A C-on-La substitution (C_{La}) in A-La2O3 (total magnetic moment 0 μB for q = +1 and 1 μB for q = 0) was studied in r²SCAN + one-dimensional multiphonon theory with HSE06 coupling (remark: one charge is never the lowest (negative U); from an extrapolated curve; such values missed their lab check badly, and real capture can be far faster), where its direct multiphonon electron capture cross-section at 300 K, charge state +1 equals 2e-15 cm².
Within HSE06 ΔSCF on r²SCAN geometries, Mg on Ga's site next to a vacancy of As in zinc-blende GaAs [F-43m] (charge -2, atom: Ga with 3 As at 2.51 to 2.63 Å and 1 Mg at 2.89 Å, 2.0 Å from the defect) (remark: such values missed their lab check, which had only other elements; one k-point can split like atoms by about 0.3 eV) is found to have a Ga 2p binding energy shift with respect to the pristine bulk of -1.15 eV.
Within DFT-r2SCAN, an In atom (neighbours O at 2.05, 2.17, 2.20, 2.22 and 2.26 Å; nearest metal Zn at 3.29 Å; 2.57 Å from the defect) at interstitial H (charge +1; as a hydroxyl; nearest metals In at 2.5 Å, In at 2.6 Å, Ga at 2.6 Å, Zn at 2.7 Å and In at 2.7 Å) in amorphous phase of In-Ga-Zn-O with 2:1:3 cation stoichiometry (remark: not checked against measurements; a learned potential made the glass; without the cell's charged background, about 0.2 eV higher per unit of positive charge; with the core hole its sign may differ) is found to have an In 1s binding energy shift in the initial-state approximation, relative to the In mean in the pristine film of 0.43 eV and an initial-state contribution to the In 1s binding energy shift, referenced to the same atom with no defect present of 0.25 eV.
the aqueous oxidation of the Si-H bond of SiH(OH)2-H by HO2⁻ (3 further explicit waters, etchant at 1 mol/L, multistep oxidation) was studied in LC-ωPBE-D3(BJ)/SMD//B3LYP-D4 (remark: this method missed its lab check), where its ΔG of the reactant complex vs. separated reactants (25 °C) equals -10.5 kJ/mol, its ΔG‡(TS1) vs. separated reactants (Si–O formation, 25 °C) equals 27.1 kJ/mol, its free energy ΔG of the reaction intermediate referenced to infinitely separated reactants (adduct, 25 °C) equals 4.9 kJ/mol, its ΔG‡ of TS2 for H transfer with O–H formation, Si–H cleavage and O–O cleavage at 25 °C, measured from the separated reactants equals 76.3 kJ/mol and its relative free energy of the product complex (PC) at 25 °C, with the sum of the isolated reactants set to zero equals -448.4 kJ/mol.
One HF molecule in amorphous SiOₓ with x = 1.75 (modelled as Si40O70) was studied in transition-state theory on rev-vdW-DF2 on r²SCAN+rVV10 geometries (remark: not checked against measurements; the glass is a bond-switching model; uncertain by an order of magnitude or more; a real film may be far more permeable; in some cells one of the path's saddles is unconfirmed, so the barrier may be too low), where its 5-cell median of log₁₀ permeability at 200 °C in the dilute limit, with permeability in mol·m/(m²·s·Pa) equals -18.5, its 5-cell median of log₁₀ permeability at 400 °C in the dilute limit, with permeability in mol·m/(m²·s·Pa) equals -17.5 and its 5-cell median of log₁₀ permeability at 900 °C in the dilute limit, with permeability in mol·m/(m²·s·Pa) equals -16.4.
Within r²SCAN+rVV10, the band of the Si-Si stretch of SiH2 bonded to two Si (mixed with the Si-Si stretch of SiH3 bonded to Si; one mode per cell) at the reacting site after the step Si2H6(g) → Si2H5* + H* (at the two atoms of one dimer (bare Si and bare Si)) on clean Si0.5Ge0.5(001)-2×1 (2.5 nm² surface cell) (remark: the product may have lower forms) is found to have a harmonic frequency of 473 cm-1 and a harmonic band position after H → D exchange of 430 cm-1.
Within rev-vdW-DF2, an ordered monolayer of the silanetriol C18H40O3Si (O-H* + R-Si(OH)3 → O-Si(OH)2R* + H2O, R = octadecyl) on Si(111), with one OH on each top Si atom (areal density 3.91 nm⁻², 2-molecule supercell) (remark: this kind of calculation missed its lab check; such changes were mostly too negative; the silanes aren't cross-linked) is found to have a work function shift ΔΦ on coating (vacuum-level step, excluding band bending) of 0.17 eV.
Al on Hf's site next to Y on Zr's site in HfZrO4 [Pc] (polar orthorhombic phase, Hf and Zr in alternate (001) planes, charge -1, spin 1/2, about C1 symmetry, nucleus: Y with 7 O at 2.13 to 2.45 Å, part of the defect, 2.45 Å from the atom with the most spin) was studied in DD-PBE0 on HSE06 geometries (remark: this charge is never the stable one; the isotropic part lacks core polarization), where its A_iso(⁸⁹Y) equals 0.98 MHz and its axial component b of the ⁸⁹Y hyperfine tensor (where A∥ = a + 2b) equals -0.50 MHz.
Within HSE06 on r²SCAN geometries, an O atom (bonded to 1 In and 3 Zn at 2.00 to 2.20 Å) in amorphous indium zinc oxide with an atomic In:Zn ratio of 1:2 (quenched structure 3, no defects) (remark: such values missed their lab check; a learned potential made the glass) is found to have a C_Q(¹⁷O) of -2.99 MHz.
Within r²SCAN molecular dynamics, the recoil ejection of ZnCl from the surface of a-InGaZnO4, initially bare, with O swapped for 2 Cl at 0.9 nm⁻² (collective outward-normal kick to ZnCl including bridging ligands, 2 Zn-O, 1 Zn-Cl and 1 Cl-Zn surface bonds, Zn 1.37 Å below the highest atom, 1.16 nm² cell, 0 K) (remark: not checked against measurements; a learned potential made the glass) is found to have an estimated outward kinetic energy Ek retained by ZnCl after ejection by a recoil of 12.04 eV of 1.01 eV.
Within PBEsol on rescaled r²SCAN geometries, an isolated 2.95 nm thick (110) slab of AlTi [P4/mmm, No. 123] (four-atom-cell indexing, 21 atomic layers, symmetric Al termination, T = 300 K, current direction [1-10]) (remark: not checked against measurements; functionals differ widely on its moments) is found to have a ballistic conductance per unit width of 28.4 G₀/nm, a specific ballistic conductance Gb/A of 0.751 ×10¹⁵ S/m², a ballistic conductance per unit area relative to bulk of 0.846 and a conductivity normalised by its bulk value at the same constant τ of 0.764.
An O atom (bonded to 2 Ga and 1 Zn; 2.51 Å from the defect) at interstitial H (charge -1; as H on metal; nearest metals Zn at 1.7 Å, Ga at 1.7 Å, Zn at 2.6 Å, Ga at 3.2 Å and In at 3.3 Å) in amorphous phase of In-Ga-Zn-O with 1:1:2 cation stoichiometry was studied in DFT-r2SCAN (remark: such values missed their lab check; a learned potential made the glass; usually not the lowest form at this charge; includes a lasting rearrangement of the glass), where its C_Q(¹⁷O) equals 5.39 MHz and its EFG asymmetry parameter η equals 0.38.
Within DFT-r2SCAN, In2O3 (Ia-3) with Hf on 1.56% of the In sites (4.8×10²⁰ cm⁻³) (periodic array of neutral dopants, site beside 6 O, at the undoped r2SCAN lattice, site symmetry 2, no spin-orbit coupling) (remark: not checked against measurements) is found to have a calculated undoped host band gap of 1.647 eV.
the aqueous oxidation of the Ge-H bond of Ge(SiH3)3-H (a SiGe cluster model) by peracetic acid with HF (one-step oxidation mechanism, with 3 additional explicit waters, etchant as a preformed complex at 1 M) was studied in PBE0-D3(BJ)/SMD//B3LYP-D4 (remark: this method missed its lab check; the change with temperature is unreliable; B3LYP-D4 and ωB97M-V disagree, so the saddle may be misplaced; ωB97M-V's barriers for Ge and SiGe are far above those from measured etch rates), where its decadic logarithm of the Eyring–Polanyi rate per bond in s⁻¹ at 80 °C with the pre-formed etchant complex at 1 mol dm⁻³ equals -3.0.
An O atom (bonded to 2 In and 1 Ga; 2.82 Å from the defect) at interstitial H (charge -1; as H on metal; nearest metals In at 1.8 Å, In at 1.9 Å, Zn at 2.8 Å, Ga at 2.9 Å and Zn at 3.2 Å) in amorphous phase of In-Ga-Zn-O with 5:1:3 cation stoichiometry was studied in DFT-r2SCAN (remark: not checked against measurements; a learned potential made the glass; usually not the lowest form at this charge; without the cell's charged background, about 0.2 eV higher per unit of positive charge; with the core hole its sign may differ), where its O 1s binding energy shift in the initial-state approximation, relative to the O mean in the pristine film equals 0.15 eV and its initial-state contribution to the O 1s binding energy shift, referenced to the same atom with no defect present equals 0.13 eV.
Within HSE06 (relaxed in HSE06), (N2)_i in a-InGaO (In:Ga = 1:2) (averaged over void-adjacent sites) (remark: a learned potential made the glass; not checked against measurements; a lower hop is often missed; one hop doesn't show how mobile it is) is found to have a smallest site-to-site hopping barrier of N2 (one hop, charge 0) of 1.70 eV.
A vanadium-on-Hf substitution in zircon-type HfO4Si (charge -2, spin 3/2, about C2v symmetry, nucleus: Si with 4 O at 1.61 to 1.63 Å, 2.73 Å from the atom with the most spin) was studied in PBEsol on HSE06 geometries, where its net spin within the atom's Voronoi cell equals 0.003 electrons.
Within DFT-r2SCAN, an O atom (bonded to 2 In and 1 Ga; 1.64 Å from the defect) at interstitial H (charge +1; as a hydroxyl; nearest metals Ga at 2.3 Å, In at 2.4 Å, Ga at 2.6 Å, In at 3.0 Å and In at 3.4 Å) in amorphous indium gallium oxide with an atomic In:Ga ratio of 2:1 (remark: not checked against measurements; a learned potential made the glass; without the cell's charged background, about 0.2 eV higher per unit of positive charge; with the core hole its sign may differ) is found to have an O 1s binding energy shift in the initial-state approximation, relative to the O mean in the pristine film of 0.11 eV and an initial-state contribution to the O 1s binding energy shift, referenced to the same atom with no defect present of 0.07 eV.
An O atom (bonded to 4 In; 3.00 Å from the defect) at an O vacancy (charge 0; the missing O was bonded to 2 In and 1 Zn; nearest metals In at 1.2 Å, In at 2.1 Å, Zn at 2.2 Å, Zn at 3.1 Å and In at 3.4 Å) in amorphous indium zinc oxide with an atomic In:Zn ratio of 5:1 was studied in LAK on r²SCAN geometries (remark: such values missed their lab check; a learned potential made the glass), where its C_Q(¹⁷O) equals 1.88 MHz.
A Ti atom (bonded to 3 N at 2.09 to 2.13 Å and 2 O at 2.11 to 2.27 Å; bonded to the added O; in the electrode's outer plane that the polarization points towards) at interstitial O (1.4 Å outside the electrode's outer plane that the polarization points towards) in a stack of orthorhombic Hf0.5Zr0.5O2 between TiN(111) electrodes was studied in DFT-r2SCAN (remark: one small model of the interface; the stack's own moments are left out), where its Bader charge on Ti in the ground state equals 1.40 e.
the La + Re system (two neutral atoms in free space) (spin treatment: unrestricted, state: lowest found) was studied in scalar-relativistic Hartree-Fock (remark: unlike r2SCAN's), where its net number of unpaired electrons at 0.6 Å equals 2, its net number of unpaired electrons at 0.7 Å equals 6, its net number of unpaired electrons at 0.8 Å equals 2 and its net number of unpaired electrons at 1 Å equals 2.
Cleavage fracture on (111) planes in CTa [Fm-3m, No. 225] (complementary C- and Ta-terminated surfaces, initial interplanar distance 1.29 Å at the cleavage plane) was studied in PBEsol on rescaled r²SCAN geometries (remark: not checked against measurements; may be of another magnetic state), where its unrelaxed work of separation (both surfaces combined) equals 10.37 J m⁻² and its rigid-block cohesive strength estimated at the separation of maximum traction in r2SCAN equals 71.4 GPa.
Within LAK on r²SCAN geometries, an O atom (bonded to 1 In and 2 Ga; to 1 In, 2 Ga and 1 Zn without the defect; 2.00 Å from the defect) at an O vacancy (charge +2; the missing O was bonded to 1 In and 2 Ga; nearest metals Ga at 2.1 Å, Ga at 2.3 Å, In at 3.2 Å, In at 3.4 Å and Ga at 3.5 Å) in amorphous phase of In-Ga-Zn-O with 1:2:1 cation stoichiometry (remark: such values missed their lab check; a learned potential made the glass; the structure isn't a minimum in HSE06; includes a lasting rearrangement of the glass) is found to have a C_Q(¹⁷O) of -3.64 MHz.
Vacancy-mediated migration of K in AlOs [Pm-3m, No. 221] (replacing aluminum, with an aluminum-site vacancy as its partner) was studied in DFT-r2SCAN (remark: not checked against measurements; activation energies built on it missed their lab check), where its migration energy for three-dimensional diffusion equals 4.35 eV and its E_saddle,max (solute hops) − E_min (solute–vacancy pair) equals 4.35 eV.
Within DFT-r2SCAN, vacancy-mediated migration of Sc in Si2Zr [Cmcm, No. 63] (replacing Zr, paired with a vacancy on the Zr sublattice, axis lengths c < a < b) (remark: not checked against measurements; activation energies built on it missed their lab check) is found to have an activation energy for migration in the [100] direction of 5.01 eV, an upper bound on the migration barrier within the (010) plane of 5.10 eV, an upper bound on the 3D migration barrier of 5.39 eV and an E_saddle,max (solute hops) − E_min (solute–vacancy pair) of 4.89 eV.
Within r²SCAN+rVV10, the reaction Si-N + H2S → Si-SH + H-N of one molecule with one Si-N bond in Si2N2O in the amorphous state (reacting bond 1.87 Å, picked for a low TS and a low product, attacked Si CN = 1 O + 3 N, leaving N CN(Si) = 3, angles to the bond 89°/153°) (remark: a learned potential made the glass) is found to have a calculated Γ-point band gap of the cell before the molecule is introduced of 3.21 eV, a calculated band gap Eg of the simulation cell (Γ point, pre-reactive complex) of 3.17 eV and a calculated Eg(Γ) of the product cell of 3.37 eV.
C bound to the Ni vacancy in Al3Ni2 [P-3m1, No. 164] was studied in PBEsol on rescaled r²SCAN geometries (remark: not checked against measurements), where its common logarithm of the vacancy content per matrix atom that puts half of the C in C–vacancy complexes at 400 °C equals -7.8 and its common logarithm of the vacancy content per matrix atom that puts half of the C in C–vacancy complexes at 800 °C equals -4.8.
Within r²SCAN+rVV10, AlEt3 adsorbed on bare bixbyite In2O3(111) (molecular adsorption, coverage 0.56 nm⁻²) (remark: not checked against measurements; counts from the monomer, though the vapour can be largely dimers; at best metastable, as a reacted form is lower in r2SCAN+rVV10) is found to have a ΔE_ads (negative means binding) of -2.61 eV.
Vacancy-mediated migration of Ni in AlCV2 [P6_3/mmc, No. 194] (replacing aluminum, with an aluminum-site vacancy as its partner) was studied in PBEsol on r²SCAN geometries (remark: the same calculation in r2SCAN missed its lab check), where its activation energy of diffusion at a fixed vacancy concentration equals 0.98 eV.
Within DFT-r2SCAN, an In atom (neighbours O at 2.06, 2.14, 2.16, 2.18 and 2.25 Å; nearest metal Zn at 3.04 Å; 5.19 Å from the defect) at an O vacancy with one H 4.0 Å away (charge 0; as H on metal; the missing O was bonded to 1 Ga and 3 Zn; the metals nearest to the vacant site are Zn at 1.6 Å, Zn at 1.7 Å, Zn at 1.8 Å, Zn at 3.5 Å and Zn at 3.5 Å) in amorphous phase of In-Ga-Zn-O with 1:3:6 cation stoichiometry (remark: a learned potential made the glass; this form is never the stable one in HSE06) is found to have a s-projected atomic spin population (PAW sphere) of 0.002 electrons, an on-site p spin magnetisation within the PAW radius of 0.001 electrons and a net spin of d character in the atom's projector augmented-wave sphere of 0.001 electrons.
Within r²SCAN on HSE06 geometries, a Si-on-Hf substitution complexed with a Sn-on-Hf substitution (Si_{Hf}–Sn_{Hf}) in m-HfO2 (charge +1, spin 1/2, about C1 symmetry, nucleus: Si with 4 O at 1.64 to 1.67 Å, part of the defect, 2.84 Å from the atom with the most spin) is found to have a net spin within the atom's Voronoi cell of -0.006 electrons.
Within DFT-r2SCAN, a Ga atom (bonded to 5 O; 3.95 Å from the defect) at an O vacancy (charge 0; the missing O was bonded to 2 Ga and 1 Zn; nearest metals Ga at 1.5 Å, Ga at 1.6 Å, Zn at 1.6 Å, Zn at 3.7 Å and Ga at 3.8 Å) in amorphous gallium zinc oxide with an atomic Ga:Zn ratio of 2:1 (remark: not checked against measurements; a learned potential made the glass; with the core hole its sign may differ) is found to have a Ga 1s binding energy shift in the initial-state approximation, relative to the Ga mean in the pristine film of -0.09 eV and an initial-state contribution to the Ga 1s binding energy shift, referenced to the same atom with no defect present of 0.07 eV.